DFT results

a mean-field microkinetic model on r2SCAN+rVV10//rev-vdW-DF2 (worse than guessing on published processes) predicts that the Al3Ta film grown by thermal ALD from successive TaBr5, AlI3 and H2 exposures, in that order, on Al-terminated Al3Ta(110) (doses: 10 Pa for 2 s then 100 Pa for 10 s then 100 Pa for 10 s, with 5 s purges) (remark: this model missed its lab check; saturation is unsure, as dense layers rebuild the surface; no growth of Al3Ta, with solid Ta3I7 favoured; that may be false, as this functional puts deposition too far uphill; not yet steady) has a net Al atom uptake per ALD cycle at 200 °C of -0.12 atoms/nm² and a net Ta atom uptake per ALD cycle at 200 °C of 0.00 atoms/nm².
ωB97X-D3(BJ) predicts that gaseous AlMe(OtBu) (name: (tert-butoxo)(methyl)aluminium) has a vibrational zero-point energy of 4.403 eV.
r2SCAN+rVV10 gives the reaction Mo(NtBu)2(NMe2)2 → Mo(NtBu)(NMe2)2* + NtBu* (Mo(NtBu)2(NMe2)2 = bis(tert-butylimido)bis(dimethylamido)molybdenum) on bare C54-TiSi2(001) (1.57 nm² cell) (remark: this method missed its lab check on barriers; a lower path may exist; other bonds change too; the slab has a lower form) an apparent barrier (transition state vs. separated reactants) of -3.44 eV.
r2SCAN meta-GGA gives the β polymorph of Ga2O3 (C2/m) with 9.5×10²⁰ zirconium atoms per cm³ in place of 2.5% of its gallium atoms (periodic array of neutral dopants, site beside 6 O, at the undoped r2SCAN lattice, no spin-orbit coupling) (remark: not checked against measurements) a penetration of the Fermi level into the conduction band of the impurity-free host with as many electrons in a uniform positive background of 1.046 eV.
PBE0-D3(BJ) predicts that gaseous Co(Me-amd)2 (Me-amd: N,N'-dimethylacetamidinato) (remark: a ground state's spin is unsure) has an energy of the doublet relative to the quartet of 25.1 kJ/mol.
PBE0-D3(BJ)//ωB97X-D3(BJ) gives the gas-phase dissociative ionization e⁻ + InF3(C2H4) → InF3⁺ + C2H4 + 2 e⁻ (remark: not checked against measurements) a 0 K thermochemical threshold energy of 13.52 eV.
r2SCAN-D4//ωB97X-D3(BJ) gives the gas-phase dissociative ionization e⁻ + TiCl2Br → TiClBr⁺ + Cl + 2 e⁻ (remark: not checked against measurements) a 0 K thermochemical threshold energy of 12.54 eV.
RPBE at r2SCAN's lattice gives C substituting for O paired with C substituting for O in baddeleyite-type hafnia (charge 0, at a 4-fold site of O and a 3-fold site of O, C1 symmetry, local vibrational mode: the only one, mainly a stretch of C-C) (remark: its lab check passed, but had no case like this) a vibrational frequency in the harmonic approximation of 1310 cm-1.
r2SCAN meta-GGA gives a N monovacancy in beta-silicon nitride in P63/m, No. 176 (in its lowest form at each charge) (remark: the supercell may bias an open shell's anisotropy; not checked against measurements) a dE_f/dε for biaxial strain in the (001) plane, tension positive, q = 0 of 48 meV/%, a strain derivative of the defect formation energy for uniaxial stress along [100] (tensile strain positive), charge state 0, minimum over defect orientations of -44 meV/% and a dE_f/dε for uniaxial stress ∥ [100] (ε > 0 in tension, q = 0, max. over orientations) of 121 meV/%.
r2SCAN + Boltzmann transport with a constant mean free path gives Ca6Ag16N in Im-3m, No. 229 (r2SCAN structure) (remark: this method missed its lab check; the mean Hall coefficient's sign depends on the scattering that is assumed) an ordinary RH (295 K, B → 0) of 10.8 ×10⁻¹⁰ m³/C.
harmonic transition-state theory on r2SCAN+rVV10//rev-vdW-DF2 predicts that the reaction chain-C6* → CCCCC* + C* on Co/Si-terminated CoSi(100) (chain-C6: a chain of bare carbon atoms) (remark: the same calculation in rev-vdW-DF2 missed its lab check on barriers; the barrier may be far too high, as the path may not begin at the reactant's lowest pose; the slab's lower magnetic state isn't used) has a log10 of the forward rate constant in s⁻¹ at 200 °C of -2.6, a log10 of the forward rate constant in s⁻¹ at 300 °C of 0.0 and a log10 of the forward rate constant in s⁻¹ at 400 °C of 1.8.
HSE06 band edges on the r2SCAN+rVV10 line-up predicts that a shorted FeCAP made of (001)-oriented Pca21 Hf0.5Zr0.5O2 and Ni(110) electrodes (8 cation planes thick, ordered alloy, fcc Ni strained to fit the film, abrupt single-domain model, polarization counted from cubic fluorite) (remark: this method missed its lab check) has an electron injection barrier at the electrode from which the polarization points away of 2.30 eV, an electron barrier height for polarization directed toward the interface of 2.88 eV, a hole barrier height for polarization directed away from the interface of 3.48 eV and a Schottky barrier for holes ΦBp (P toward the contact) of 2.90 eV.
HISS predicts that one Cl atom replacing one O atom in amorphous In-Ga oxide (In:Ga atomic ratio 3:1) (Fermi level at the conduction band minimum, against ½Cl2 and ½O2) (remark: a learned potential made the glass; not checked against measurements; the sites that gave a value needn't be typical; some sites trap no further electrons; some of its traps are shallow in r2SCAN, and may ionise in a larger cell) has a SD of E_form over sites (charge state -1) of 0.96 eV.
LAK on r2SCAN geometries predicts that an In atom (with a share of the trapped electrons; neighbours O at 2.09, 2.16, 2.26 and 2.30 Å; nearest metal Ga at 2.59 Å; 3.62 Å from the defect) at an O vacancy holding one H (charge -1; as H on metal; the missing O was bonded to 2 Ga and 1 Zn; nearest metals Zn at 1.7 Å, Ga at 1.8 Å, Ga at 2.6 Å, Zn at 2.9 Å and In at 3.2 Å) in amorphous phase of In-Ga-Zn-O with 2:1:2 cation stoichiometry (remark: such values missed their lab check, which had only other elements; a learned potential made the glass; it may ionize in a larger cell; metals trap two of the electrons, and in HSE06 such forms are almost never as stable as charge +1; includes a lasting rearrangement of the glass) has a C_Q(¹¹⁵In) of 195 MHz and an EFG asymmetry parameter η of 0.48.
r2SCAN+rVV10 predicts that an inhibitor layer of 1-octanethiol (bound by OctSH → C8H17S* + ½ H2) on bare TiN(100) (1.78 nm² cell, 0.6 molecules per nm²) has a work function Φ of 2.96 eV.
RPBE on r2SCAN+rVV10 geometries predicts that a shorted FeCAP made of (001)-oriented Pca21 Hf0.5Zr0.5O2 and W(110) electrodes (8 cation planes thick, ordered alloy, bcc W strained to fit the film, abrupt single-domain model, polarization counted from cubic fluorite, with 1 O added for each outermost cation at its top interface, polarized toward the top interface) (remark: the same calculation in HSE06 missed its lab check) has an electron injection barrier at the electrode from which the polarization points away of 1.32 eV, an electron barrier height for polarization directed toward the interface of 1.26 eV, a hole barrier height for polarization directed away from the interface of 2.83 eV and a Schottky barrier for holes ΦBp (P toward the contact) of 2.89 eV.
PBEsol ΔSCF on r2SCAN+rVV10 geometries predicts that an F atom (in F4S; bonded to S; F-S 1.62 Å) of reacted SF6 (split into F4S (on Co) and 2 × F (on Co)) on pristine Co(0001) (coverage 1.19 per nm²) (remark: its lab check passed, but had no case like this; other products may be lower) has a F 1s core-electron binding energy (CEBE) from EF on a scale anchored to one measured line of 686.46 eV.
PBE0-D3(BJ) predicts that the gas-phase reaction SiCl3(OtBu) → SiCl2(OtBu) + Cl has a bond strength as the dissociation enthalpy at T = 298 K of 455.8 kJ mol⁻¹ and a ΔrS(298 K, 1 bar) of 145 J/(mol K).
r2SCAN meta-GGA predicts that an In atom (bonded to 5 O; 3.83 Å from the defect) at interstitial H (charge -1; as a hydroxyl; nearest metals Ga at 2.4 Å, In at 2.6 Å, Ga at 2.9 Å, Ga at 3.0 Å and Ga at 3.1 Å) in amorphous oxide of In and Ga in the atomic ratio 1:1 (remark: not checked against measurements; a learned potential made the glass; metals trap two of the electrons, and in HSE06 such forms are almost never as stable as charge +1; includes a lasting rearrangement of the glass; without the cell's charged background, about 0.2 eV higher per unit of positive charge; with the core hole its sign may differ) has an initial-state In 1s core-level binding energy shift relative to the In average in the defect-free film of 0.21 eV and an initial-state In 1s core-level binding energy shift relative to the same atom in the defect-free structure of 0.06 eV.
CCSD(T)//PBE0-D3(BJ) gives the gas-phase reaction Rh(hfac)(C2H4)2 + H2 → RhH(C2H4)2 + Hhfac (hfac: hexafluoroacetylacetonato) (remark: not checked against measurements) a ΔH_298K for the reaction of 160.3 kJ mol⁻¹.
PBE0-D3(BJ)//ωB97X-D3(BJ) predicts that the gas-phase dissociative electron attachment e⁻ + Ga(SiH3)2 → Ga(SiH3) + SiH3⁻ (remark: not checked against measurements) has a 0 K thermochemical threshold energy of 0.20 eV.
HSE06 on r2SCAN geometries predicts that a Zn atom (bonded to 5 O at 1.98 to 2.22 Å) in a-InGaZnO4 (low density, 4.75 g/cc) (defect-free, quenched sample 6) (remark: such values missed their lab check; a learned potential made the glass) has a ⁶⁷Zn quadrupole coupling constant (C_Q) of 17.5 MHz.
r2SCAN meta-GGA predicts that Cl_i migration in nickel monosilicide (NiSi) in Pnma, No. 62 (at rest Cl takes a site of Si and pushes that atom out, at the highest saddle for diffusion along [100], Cl next to 2 Ni and 2 Si, host Si displaced off the lattice sites) has a Cl LVM energy (lowest of 3 modes, fixed host) of 30 meV, a Cl vibrational energy ħω (middle of three modes, frozen host lattice) of 43 meV and an energy of the highest of the three local vibrational modes of Cl in a frozen host lattice of 53 meV.
rev-vdW-DF2 predicts that CHCHCHCH* on Al-terminated θ-CuAl2(001) has a sum of net atomic Bader charges over the adsorbate of -2.82 e, a ΔΦ (after minus before adsorption) at one adsorbate per 1.46 nm² of -0.10 eV and a wavenumber of the stiffest harmonic adsorbate mode of 2971 cm-1.
r2SCAN+rVV10//rev-vdW-DF2 predicts that the surface reaction O2(ads) → 2 O(ads) on Ir(111) with 1.2 preadsorbed EtCp ligands per nm² (1.61 nm² cell) (remark: not checked against measurements) has a reaction energy relative to isolated adsorbed species, without coadsorbate interactions of -2.36 eV.
r2SCAN meta-GGA predicts that an O vacancy with two H inside, in amorphous InGaO (cation ratio In:Ga = 1:2) (Fermi level at the conduction band minimum, against ½O2 and ½H2) (remark: a learned potential made the glass; not checked against measurements) has a SD of E_form over sites (charge state +2) of 0.29 eV and a SD of E_form over sites (charge state 0) of 0.41 eV.
r2SCAN meta-GGA predicts that an O atom (bonded to 3 In and 1 Zn; 3.10 Å from the defect) at interstitial H (charge +1; as a hydroxyl; nearest metals Zn at 2.2 Å, Zn at 2.4 Å, Zn at 2.5 Å, In at 2.6 Å and In at 2.7 Å) in amorphous In-Zn oxide (In:Zn = 1:1) (remark: not checked against measurements; a learned potential made the glass; includes a lasting rearrangement of the glass; without the cell's charged background, about 0.2 eV higher per unit of positive charge; with the core hole its sign may differ) has an initial-state O 1s core-level binding energy shift relative to the O average in the defect-free film of -0.02 eV and an initial-state O 1s core-level binding energy shift relative to the same atom in the defect-free structure of 0.11 eV.
transition-state theory on r2SCAN+rVV10 gives diethyl sulfide adsorbed on a-SiO2 slab with 4.1 surface OH per nm² (1.45 nm² cell) (remark: not checked against measurements; one patch of a glass that a learned potential made; the slab has a lower form) an activation energy for molecular desorption from the Arrhenius equation at 250 °C of 0.85 eV, a log₁₀ of the Arrhenius prefactor for desorption of the intact molecule, in s⁻¹, at 250 °C of 16.0, a base-10 logarithm of the rate constant for desorption of the intact molecule in s⁻¹ at 150 °C of 5.8, a base-10 logarithm of the rate constant for desorption of the intact molecule in s⁻¹ at 250 °C of 7.8, a base-10 logarithm of the rate constant for desorption of the intact molecule in s⁻¹ at 350 °C of 9.1 and a base-10 logarithm of the rate constant for desorption of the intact molecule in s⁻¹ at 450 °C of 10.0.
r2SCAN on r2SCAN+rVV10 geometries predicts that a surface Si atom (bonded to 3 Si, and to Ru of the adsorbate; 1.4 Å below the adsorbate-free surface's top heavy atom) beside reacted RuO4 (split into O2Ru (on Si) and 2 × O (on Si)) on hydrogen-passivated Si(100)-2×1 surface with a single H on every dimer atom (coverage 0.85 per nm²) (remark: other products may be lower) has a ground-state QTAIM charge of Si of 0.41 e and a Bader atomic charge q(Si) in the core-hole final state, hole charge counted of -1.14 e.
HSE06 hybrid DFT gives Mg substituting for Al in theta-aluminum oxide (in its lowest form at each charge) (remark: the supercell may bias an open shell's anisotropy; not checked against measurements) a ΔE_form at ε_vol = -1.5% (hydrostatic), q = +1, EF at VBM of 138 meV, a ΔE_form at ε_vol = +1.5% (hydrostatic), q = +1, EF at VBM of -140 meV, a formation energy at -2% (001) biaxial strain relative to the unstrained crystal, charge state +1, Fermi level at the valence band maximum of 263 meV, a formation energy at +2% (001) biaxial strain relative to the unstrained crystal, charge state +1, Fermi level at the valence band maximum of -281 meV, a change in defect formation energy at -1% strain under uniaxial stress along [100], charge state +1, Fermi level at the VBM of 26 meV and a change in defect formation energy at +1% strain under uniaxial stress along [100], charge state +1, Fermi level at the VBM of -26 meV.
ωB97M-V//ωB97X-D3(BJ) gives dissociative ionization of gas-phase SiHFCl by electron impact to give SiHF⁺ + Cl + 2e⁻ (remark: not checked against measurements) a 0 K thermochemical threshold energy of 12.71 eV.
HSE06 hybrid DFT predicts that Mg_i migration in boron nitride (BN) in F-43m, No. 216 (path: the lowest for long-range travel, charge +2) (remark: not checked against measurements) has a diffusion barrier of 1.45 eV, a pressure derivative of the migration barrier, dE_m/dP of 3.7 Å3, a dE_m/dε for in-plane biaxial strain, (001) plane (ε > 0 in tension) of -145 meV/%, a smallest signed change in migration barrier per unit tensile strain over all orientations, uniaxial stress along [110] of -215 meV/% and a max. dE_m/dε over orientations (uniaxial stress ∥ [110], tensile ε > 0) of 68 meV/%.